Formula	Symmetry	Case	Functional	Remark	Result
gaseous InMe(NMe2)2	-	-	PBE0-D3(BJ)	-	dipole moment 0.68 D; highest occupied molecular orbital (HOMO) energy -5.48 eV; calculated E_gap (HOMO-LUMO) 4.92 eV; zero-point vibrational correction 519.0 kJ/mol; S°(298 K) 492 J/(mol K); calculated harmonic wavenumber of the strongest IR absorption band 2949 cm-1
silicon	-	substitutional Cu dopant, charge 0, spin 1/2, about Cs symmetry, nucleus: Si with 1 Cu at 2.28 Å and 3 Si at 2.32 to 2.37 Å, 3.8 Å from the atom with the most spin	r2SCAN on HSE06 geometries	not the lowest state that a search found; not HSE06's ground state; may be spin-contaminated; sensitive to the k-mesh	spin-up minus spin-down electron count in the atom's Voronoi cell 0.079 electrons
elementary step cyclo[CH2CH2CH2CH2CH2CH2CH2CH2]* → cyclo[CH2CH2CH2CH2CH2CH2CH2CH]* + H* on the Rh(111) surface	-	-	rev-vdW-DF2	not checked against measurements	energy of reaction with all species adsorbed separately 0.10 eV
o-hafnium oxide	Pca2_1	O vacancy defect, charge -1, spin 1/2, on the O site with 4 Hf at a mean 2.18 Å, about C1 symmetry, nucleus: O with 3 Hf at 2.01 to 2.18 Å, 2.18 Å from the atom with the most spin	PBEsol on HSE06 geometries	the electron may be partly the host's own	¹⁷O A_iso -11.9 MHz; ¹⁷O anisotropic HFCC A_aniso (A∥ = A_iso + 2A_aniso) -3.55 MHz; CQ(¹⁷O) 1.60 MHz; spin-up minus spin-down electron count in the atom's Voronoi cell 0.053 electrons
perovskite-phase BaTiO3 with Ca occupying 4 of the Ba sites in 8 formula units	-	one quasi-random cell, stress-free, space group Pmm2	r2SCAN+rVV10	not checked against measurements	proportion of the valence band edge derived from oxygen states 0.99; fractional contribution of titanium to the conduction band edge 0.95
gaseous SnH(NH2)3⁺	-	doublet, cation of: triamidohydridotin	ωB97X-D3(BJ)	-	center-to-ligand Sn-H separation 1.676 Å; shortest centre–ligand Sn–N bond distance 1.962 Å; max. central atom-ligand distance d(Sn-N) 2.247 Å; smallest H–Sn–N bond angle 99 °; maximum H-Sn-N angle 121 °; smallest N–Sn–N valence angle 94 °
AlN:Li,V (16.7 and 16.7 cat%, respectively), layered hexagonal structure with the layers fixed flat	-	no applied stress, one SQS realization with cell contents Al32Li8V8N48	LDA	not checked against measurements; an electronic state is unsure	unit-cell parameter a 3.295 Å; c lattice parameter 4.093 Å
L21 ScPd2In	-	r2SCAN lattice parameters and atomic positions	HSE06 + Boltzmann transport with a constant mean free path	the same calculation in r2SCAN missed its lab check; the lattice has imaginary phonons at 295 K in one or more functionals	ordinary RH at 295 K (low-field limit, negative if electron-like) 0.926 ×10⁻¹⁰ m³/C
GaAs	F-43m	Ga on As's site at the Ga core of the 30° Shockley partial, Burgers vector 1/6⟨112⟩, line along ⟨110⟩, glide plane (111), core structure: glide set, with its core atoms paired along the line, one defect per 16.0 Å of line	r2SCAN	not checked against measurements	ε(0/-2) − E_VBM,bulk at the core 0.76 eV; bulk defect level (+1/0) above Ev 0.05 eV; bulk defect level (0/-1) above Ev 0.21 eV; bulk defect level (-1/-2) above Ev 0.52 eV
the gas-phase dissociation Co(MeCp)(CO)⁺ → Co(CO) + MeCp⁺	-	-	ωB97M-V//ωB97X-D3(BJ)	not checked against measurements; a ground state's spin is unsure; spin-contaminated	ΔE of dissociation at 0 K 4.68 eV
amorphous In-Zn oxide (In:Zn = 1:2)	-	In atom (neighbours O at 2.11, 2.13, 2.13, 2.19, 2.19 and 2.52 Å; nearest metal Zn at 3.09 Å; 3.36 Å from the defect) at interstitial H (charge 0; as H on metal; nearest metals Zn at 1.7 Å, In at 2.4 Å, Zn at 2.8 Å, In at 2.9 Å and Zn at 3.1 Å)	LAK on r2SCAN geometries	a learned potential made the glass; the structure isn't a minimum in HSE06; this form is never the stable one in HSE06	s-orbital spin population in the atom's PAW sphere -0.002 electrons; spin-up minus spin-down p occupancy of the atom's PAW sphere -0.002 electrons; d component of the site-projected spin magnetisation (PAW sphere) 0.001 electrons
gas-phase dissociation AuMe(N2)⁺ → AuMe⁺ + N2	-	-	ωB97M-V//ωB97X-D3(BJ)	not checked against measurements	ΔE of dissociation at 0 K 0.78 eV
zinc blende boron arsenide	-	interstitial Cl, at the global minimum of its migration energy profile	PBEsol	not checked against measurements	defect relaxation volume in charge state +1 at EF = E_VBM 23.1 Å³; charge-state +1 relaxation volume, Fermi level pinned to the conduction band edge 22.0 Å³
a-InGaZnO (In:Ga:Zn = 1:1:2)	-	Ga atom (bonded to 4 O and 1 H; to 5 O without the defect; 2.02 Å from the defect) at an O vacancy holding one H (charge -1; as H on metal; the missing O was bonded to 1 In, 1 Ga and 2 Zn; nearest metals In at 1.7 Å, In at 2.1 Å, Zn at 2.2 Å, Ga at 2.7 Å and Zn at 3.2 Å)	r2SCAN	such values missed their lab check; a learned potential made the glass; metals trap two of the electrons, and in HSE06 such forms are almost never as stable as charge +1; includes a lasting rearrangement of the glass	gallium-71 quadrupolar coupling C_Q -28.6 MHz; EFG asymmetry parameter η 0.89
interstitial La in organosilicate glass (SiCOH) where methyl groups number one-third of the Si atoms	-	in charge state +2, EF = (E_VBM + E_CBM)/2, averaged over the most favourable site per cell	PBEsol on r2SCAN geometries	not checked against measurements; the glass is a bond-switching model	formation energy in the La-rich limit (bulk La reference) 0.38 eV; solution energy relative to a free La atom -4.36 eV
methylated a-SiO2 representing SiOCH, with surface densities of 2.8 nm⁻² for Si-CH3 and 1.4 nm⁻² for OH	-	butyltrihydroxysilane adsorbed, simulation cell cross-section 1.45 nm²	HSE06-D3(BJ)//r2SCAN+rVV10	not checked against measurements; one patch of a glass that a learned potential made; the slab may have a lower form	adsorption energy for molecular (undissociated) adsorption, negative if favourable -1.23 eV